trigonal ordered Hf1.5Zr0.5N (P-3m1), W_Zr defect, 1 in 6 / DFT (LDA) (remark: doubtful: it includes the strain energy of another functional's geometry) / energy of substitution 1.51 eV
Mg2HfIn (P4/mmm), Cd substituting for In, 1 in 8 / DFT (PBEsol) / energy of substitution 0.47 eV
trigonal PdSn6Bi2 (P31m), Cd_Bi defect, 1 in 6 / PET-OMat-S (machine-learned potential) / energy of substitution -0.13 eV
TiMo3Se8 (Pmm2), As substituting for Se (site 3 of 4), 1 in 16 / hybrid DFT (HSE06) (remark: doubtful: it includes the strain energy of another functional's geometry) / energy of substitution 1.68 eV
monoclinic MgPb4S2Se3 (Cm), Bi_Pb defect (site 4 of 4), 1 in 12 / DFT (r2SCAN) / energy of substitution 1.36 eV
monoclinic CsHPtF6 (C2), Ga_Pt defect, 1 in 4 / r2SCAN+rVV10 / energy of substitution -4.30 eV
ferroelectric LiTaO3 (R3c), Au_Ta defect, 1 in 14 / DFT (PBEsol) / energy of substitution 11.39 eV
tetragonal TiNiAg (I4mm), Au_Ni defect, 1 in 9 / DFT (r2SCAN) / energy of substitution 0.02 eV
hexagonal SrAl2P2 (P6_3/mmc), Ga_Al defect, 1 in 12 / hybrid DFT (HSE06) (remark: doubtful: it includes the strain energy of another functional's geometry) / energy of substitution 0.17 eV
orthorhombic Mn2SnS4 (Cmmm), Br_S defect (5-fold site), 1 in 16 / mBEEF (remark: doubtful: it includes the strain energy of another functional's geometry) / energy of substitution 0.46 eV
trigonal Mg3IrCu2 (P-3m1), Fe_Cu defect (site 3 of 3), 1 in 12 / DFT (r2SCAN) / energy of substitution 0.89 eV
triclinic Sn4GeSi7 (P1), Bi_Sn defect (site 2 of 4), 1 in 12 / DFT (LDA) (remark: doubtful: it includes the strain energy of another functional's geometry) / energy of substitution 0.82 eV
monoclinic In3PAs2 (Pm), Ge_P defect (site 1 of 2), 1 in 4 / hybrid DFT (HSE06) (remark: doubtful: it includes the strain energy of another functional's geometry) / energy of substitution 1.63 eV
tetragonal Sc12ZrIn3 (P4/mmm), Zn_In defect (site 2 of 2), 1 in 6 / r2SCAN+D3(BJ)-ATM (remark: doubtful: it includes the strain energy of another functional's geometry) / energy of substitution 1.01 eV
rhombohedral Mg6Ga5N (R-3c), Si_Ga defect (10-fold site), 1 in 10 / r2SCAN+SOC / energy of substitution 0.70 eV
hexagonal Y4SnN2S (P-6m2), Te_S defect, 1 in 4 / MACE-MPA-0 (machine-learned potential) / energy of substitution 2.27 eV
ε-GaSe, In_Se defect (site 2 of 2), 1 in 16 / DFT (r2SCAN) (remark: doubtful: it includes the strain energy of another functional's geometry) / energy of substitution 3.38 eV
A15 Nb3Ge, Rh_Ge defect, 1 in 8 / r2SCAN-L (remark: doubtful: it includes the strain energy of another functional's geometry) / energy of substitution -0.10 eV
La3Pd2NiSn3 (P31m), Sb substituting for Sn, 1 in 9 / DFT (PBEsol) / energy of substitution 0.00 eV
roquesite (CuInS2), Pd_In defect, 1 in 8 / DFT (PBEsol) (remark: doubtful) / energy of substitution 1.39 eV
tetragonal HfPdIn2 (P4/mmm), Ge_In defect, 1 in 16 / DFT (r2SCAN) / energy of substitution 0.38 eV
tetragonal LaNiGe3 (I4mm), Si_Ge defect (5-fold site), 1 in 15 / hybrid DFT (HSE06) / energy of substitution -0.02 eV
trigonal Mg3Au (P31m), Ni_Au defect, 1 in 18 / DFT (PBEsol) / energy of substitution 1.38 eV
rhombohedral Sn2AsTe (R-3m), Se_Te defect, 1 in 7 / PET-MAD-S 1.6 (machine-learned potential) / energy of substitution -0.19 eV
monoclinic HfS3 (P2_1/m), Y_Hf defect, 1 in 8 / rVV10 (remark: doubtful) / energy of substitution 0.18 eV
LaScNi4 (F-43m), Hf substituting for Sc, 1 in 4 / hybrid DFT (HSE06) / energy of substitution 0.76 eV
tetragonal SrRuRhP2 (I-4m2), K_Sr defect, 1 in 5 / hybrid DFT (HSE06) (remark: doubtful: it includes the strain energy of another functional's geometry) / energy of substitution 1.25 eV
trigonal NbS (P3m1), Y_Nb defect, 1 in 18 / DFT (PBEsol) / energy of substitution -1.24 eV
orthorhombic Ga5AlP2As4 (Pmm2), Si_Ga defect (site 4 of 5), 1 in 10 / DFT (PBEsol) / energy of substitution 1.27 eV
tetragonal MoPt2Cu (P4/mmm), Nb_Mo defect, 1 in 8 / DFT (PBEsol) / energy of substitution -0.82 eV
monoclinic Ga3Al5N7As (Cm), Mg_Ga defect (site 1 of 3), 1 in 6 / PET-OMat-S (machine-learned potential) / energy of substitution -0.42 eV
monoclinic ordered K0.5Na0.5TlBr2 (P2/m), Pb_Tl defect (site 1 of 2), 1 in 8 / hybrid DFT (HSE06) (remark: doubtful: it includes the strain energy of another functional's geometry) / energy of substitution 1.64 eV